Simulation summary

Formula & Symmetry & Case & Theory & Theoretical band-gap energy [eV] & experiment \\
\hline
YLuN2 & P-3m1, #164 & 12 GPa & r2SCAN & 0.22 & - \\
In4Pb & P-3m1, #164 & - & PBEsol+D3 & 0.00 & - \\
gamma-Nb4N3 & I4/mmm, #139 & - & PBEsol+DMFT & 0.00 & Nb4N3 (tetragonal, I4/mmm): band gap 0 eV (a metal, no gap) \\
PtAg3 & Pm-3m, #221 & 8 GPa & HSE06 & 0.00 & - \\
ordered TiCl1.5Br1.5 & Amm2, #38 & +3% isotropic strain within the (010) plane & vdW-DF-cx & 0.18 & - \\
ordered CdTe0.5S0.25Se0.25 & Cm, #8 & - & HSE06 & 1.38 & - \\
Al2S3 & I41md, #109 & - & evGW0@r2SCAN & 5.20 & Al2S3 (wurtzite): band gap 4.1 eV (298 K) \\
rock-salt YN & - & -0.8% isotropic strain within the (110) plane & revM06 & 2.69 & unstrained YN (Fm-3m): band gap 1.5 eV \\